Simulation summary

Hf₄Se₇S (space group Pm, No. 6) / PET-OMat-S+D3(BJ) (machine-learned potential) / compression modulus 32 GPa
Li₄ZnN₂ (space group R3̄m, No. 166) / DFT (r2SCAN) / a-axis length 3.601 Å / c-axis lattice parameter 19.08 Å